- In₂O₃ (space group Ia3̄, #206), C-type structure, [111̄] shear on the (011) plane, all other stress components zero: r2SCAN distance between the In-O neighbours that the load stretches most (at 0% shear strain) 2.228 Å, distance between the In-O neighbours that the load stretches most (at 1.4% shear strain) 2.237 Å, distance between the In-O neighbours that the load stretches most (at 3.5% shear strain) 2.252 Å, distance between the In-O neighbours that the load stretches most (at 7% shear strain) 2.283 Å, distance between the In-O neighbours that the load stretches most (at 10.5% shear strain) 2.321 Å, distance between the In-O neighbours that the load stretches most (at 14% shear strain) 2.370 Å